| formula | space group | case | functional | remark | result | experimental value |
|---|---|---|---|---|---|---|
| monoclinic In2Ga3AlAs6 (indium gallium aluminum arsenide) | Cm | - | DFT-PBEsol | - | cell volume per atom 24.5 A^3/atom | - |
| wurtzite GaAs | P63mc | -2% biaxial strain in the (10-10) plane | HSE06@PBE | - | calculated E_g^dir 1.166 eV | unstrained GaAs (F-43m): band gap = 1.4 eV (300 K) |
| trigonal Co-Ag-Al compound CoAg2Al3 | P3m1 | uniaxial [1-100] strain of -2% | DFT-PBE | - | length of lattice vector a 2.852 Å; c lattice constant 12.86 Å; mass per unit volume 6.410 g/cm^3; mean nearest-neighbour (NN) spacing 2.611 Å; minimum distance from Al to its nearest neighbors 2.425 Å; longest Al–X distance (X = first-shell neighbor) 2.924 Å | - |
| orthorhombic Ti-Mo-Nb-Ru compound Ti2MoNbRu4 | Pmmm | -3.6% equibiaxial strain in (100), other strain components zero | DFT-r2SCAN | - | DOS within ~0.2 eV of E_F 0.686 states/eV per atom; energy difference ΔE with respect to the unstrained lattice 75.51 meV per atom; average in-plane stress (tensile positive) -24.65 GPa | - |
| rhombohedral Mg3O6Te | R-3 | - | DFT-PBEsol | - | calculated E_g^dir 3.323 eV | - |
| trigonal ordered Ga0.75In0.25Sb | P3m1 | - | DFT-r2SCAN | - | bulk modulus B_0 48 GPa | - |
| tetragonal Be-Fe-Ni compound BeFeNi2 | P4/mmm | +2.25% equibiaxial strain in (001), other strain components zero | DFT-PBE | - | mean nearest-neighbour (NN) spacing 2.353 Å; minimum distance from Fe to its nearest neighbors 2.552 Å; longest Fe–X distance (X = first-shell neighbor) 2.584 Å | - |
| cubic MgO6Pb2Te | Fm-3m | +1% equibiaxial strain in (001), other strain components zero | DFT-PBE | - | calculated E_g 2.11 eV | - |
| TaNb2N3 | Cm | - | DFT-PBE | - | DOS within ~0.2 eV of E_F 0.081 states/eV per atom | - |
| WMoS2Se2 | Cm | +3.6% uniaxial strain along [001], other dimensions held | PBE+D3(BJ) | - | direction-averaged hole mass m_h (harmonic mean) 0.704 m0; energy difference ΔE with respect to the unstrained lattice 14.38 meV per atom; applied uniaxial stress (σ > 0 for tension) 6.875 GPa | - |
| tetragonal ordered Hf0.5Zr0.5O2 | I41/a | +1.5% equibiaxial strain in (001) | DFT-PBEsol | - | calculated E_g^dir 3.998 eV | - |
| tetragonal VNbC2 (vanadium niobium carbide) | P4/mmm | - | DFT-PBEsol | - | bulk modulus B_0 319 GPa | - |
| orthorhombic Li2GaAlGe2 (lithium gallium aluminum germanide) | Ima2 | - | PET-OMat-S (machine-learned potential) | - | transverse wave speed c_T in a polycrystalline solid 3.507 km s⁻¹; Debye temperature Θ_D from the average sound velocity 437.4 K | - |
| monoclinic ordered Hf0.5Ti0.5O2 | Pc | -1% equibiaxial strain in (001) | DFT-PBE | - | length of lattice vector a 4.927 Å; lattice parameter b 4.935 Å; c lattice constant 5.414 Å; mass per unit volume 7.367 g/cm^3; mean nearest-neighbour (NN) spacing 1.915 Å; minimum distance from O to its nearest neighbors 1.840 Å | unstrained Hf0.5Ti0.5O2 (Pbcn): density = 7.21 g/cm³ |
| Ce3Tl | Pm-3m | - | DFT-r2SCAN | - | DOS within ~0.2 eV of E_F 1.741 states/eV per atom; average Fermi velocity 1.538 10⁵ m/s; spin polarization P close to the Fermi level 51.91 %; largest local spin magnetic moment μ_spin 1.087 μ_B | - |
| rhombohedral Al6As6GaSb | R3m | -1% equibiaxial strain in (0001) | GFN1-xTB (tight binding) | - | cell volume per atom 22.3 A^3/atom | - |
| hexagonal Y2InGaO6 (yttrium indium gallium oxide) | P-6m2 | -2% equibiaxial strain in (0001) | MACE-MPA-0 (machine-learned potential) | - | cell volume per atom 13.5 A^3/atom | - |
| monoclinic AlP6Sb5 | Pm | - | WC | - | DOS within ~0.4 eV of E_F 0.201 states/eV per atom | - |
| SnPtS4 (tin platinum sulfide) | - | 2D sheet, ε_xx = +3%, other strain components zero, x ∥ shortest lattice vector | GLLB-SC | - | CBM effective mass 0.59 m0 | - |
| hexagonal AuScO2 (gold scandium oxide) | P63/mmc | +1.5% equibiaxial strain in (0001) | GLLB-SC | - | CBM effective mass 0.72 m0 | - |
| tetragonal V-Ru-Fe compound V2RuFe | P4/mmm | +1.6% equibiaxial strain in (100), other strain components zero | DFT-PBEsol | - | DOS within ~0.2 eV of E_F 1.221 states/eV per atom; spin polarization P close to the Fermi level 43.11 %; largest local spin magnetic moment μ_spin 1.396 μ_B; energy difference ΔE with respect to the unstrained lattice 9.950 meV per atom; average in-plane stress (tensile positive) 8.180 GPa | - |
| tetragonal spinel Mn3O4 | - | - | DFT (LDA) | not the ground state; doubtful: it relaxed to a cell whose proportions differ from the given one's by over 8% | magnetic moment 1.29 Bohr magnetons per atom | saturation moment per atom = 0.264 μB (body-centred tetragonal) |
| ZrPtS4 (zirconium platinum sulfide) | - | 2D sheet | DFT-PBEsol | - | electron affinity 5.22 eV | - |
| monoclinic As3B2Ga4N3 | Cm | - | DFT-r2SCAN | - | cell volume per atom 14.9 A^3/atom | - |
| trigonal InGaAlSb3 (indium gallium aluminum antimonide) | P3m1 | - | DFT-PBEsol | - | bulk modulus B_0 49 GPa | - |
| Hf3ZrS8 | C2/m | - | HSE06@PBE | - | calculated E_g 1.68 eV | - |
| monoclinic ordered In0.5Ga1.5O3 | Cm | uniaxial [010] strain of +1.5% | GFN1-xTB (tight binding) | - | cell volume per atom 11.9 A^3/atom | - |
| orthorhombic PbSrSn2O6 (lead strontium tin oxide) | Pmm2 | - | MACE-MPA-0+D3(BJ) (machine-learned potential) | - | min. optical phonon freq. at Γ (imag. as negative) 49.70 cm-1 | - |
| trigonal ordered CGe2.5Si2.5 | P3m1 | - | MACE-MPA-0 (machine-learned potential) | - | E_form 0.31 eV per atom | - |
| hexagonal MoTaN2 (molybdenum tantalum nitride) | P63/mmc | - | DFT-PBEsol | - | E_form -0.85 eV per atom | - |
| MoTe2 | - | sheet | DFT-PBEsol | - | IP 4.94 eV | - |
| D022 Al3Ta | - | - | vdW-DF-C09 | - | min. optical phonon freq. at Γ (imag. as negative) 163.5 cm-1 | - |